Calculated properties

formula & system & theory & remark & result \\
\hline
cubic GaP & nitrogen-hydrogen pair ($\mathrm{N_{P}}$–$\mathrm{H_{i}}$), defect charge of -1 & r2SCAN & such values missed their lab check, which had only other elements; one k-point can split like atoms by about 0.3 eV & initial-state Ga 2p core-level binding-energy shift relative to the perfect crystal, averaged over 2 atoms 1.5 Å from the defect center -0.19 eV; initial-state Ga 2p core-level binding-energy shift relative to the perfect crystal, averaged over 2 atoms 2.9 Å from the defect center -0.07 eV; initial-state P 2p core-level binding-energy shift relative to the perfect crystal, averaged over 4 atoms 3.2 Å from the defect center -0.43 eV; initial-state Ga 2p core-level binding-energy shift relative to the perfect crystal, averaged over 2 atoms 3.6 Å from the defect center -0.38 eV; initial-state P 2p core-level binding-energy shift relative to the perfect crystal, averaged over 2 atoms 3.8 Å from the defect center -0.42 eV; initial-state P 2p core-level binding energy shift relative to the pristine crystal for an atom 4.3 Å from the defect center -0.27 eV \\
ZB GaAs & gallium-oxygen pair ($\mathrm{Ga_{As}}$–$\mathrm{O_{As}}$), defect charge of +1 & r2SCAN & such values missed their lab check, which had only other elements; the ground state's spin is unsure; one k-point can split like atoms by about 0.3 eV & initial-state Ga 2p core-level binding energy shift relative to the pristine crystal for an atom 1.1 Å from the defect center 0.20 eV; initial-state Ga 2p core-level binding energy shift relative to the pristine crystal for an atom 1.9 Å from the defect center -0.36 eV; initial-state Ga 2p core-level binding energy shift relative to the pristine crystal for an atom 2.7 Å from the defect center 0.71 eV; initial-state Ga 2p core-level binding energy shift relative to the pristine crystal for an atom 3.4 Å from the defect center 0.26 eV; initial-state Ga 2p core-level binding energy shift relative to the pristine crystal for an atom 3.5 Å from the defect center -0.41 eV; initial-state Ga 2p core-level binding energy shift relative to the pristine crystal for an atom 3.6 Å from the defect center 0.83 eV \\